Computed values

PBEsol on r2SCAN geometries predicts that the recoil ejection of SiCl3 from the surface of Si(111), with one H on each top Si atom, then modified (added HCl: 2.6 per nm²) (kick along the outward normal to the group SiCl3 as a whole, which has 1 Si-Si bond to the surface and whose Si lies 0.82 Å below the highest atom, 1.15 nm² cell at 0 K) (remark: the same calculation in r2SCAN missed its lab check on differences between elements' cohesive energies) has a frozen-atom removal energy (to take neutral SiCl3 far away with every atom frozen) of 2.96 eV. RPBE on r2SCAN geometries predicts that the recoil ejection of F from the surface of SiO2(101) (α-cristobalite) with a surface F density of 4.9 nm⁻² (T = 0 K, cell area A = 1.63 nm², outward recoil ⊥ surface, outermost F bound to 1 surface Si) (remark: not checked against measurements) has a frozen-atom removal energy (to take neutral F far away with every atom frozen) of 6.74 eV.